Computed values

Q: What does r²SCAN+rVV10 give for the ligand transfer F* + B(OCH3)3 → OCH3* + BF(OCH3)2, which hands OCH3 to a top La atom (originally bonded to 9 F) on LaF<sub>3</sub> surface with (0001) orientation (1.33 nm² slab cell) (remark: other bonds change too)?
A: The new oxygen–lanthanum bond length in the product is 2.60 angstrom.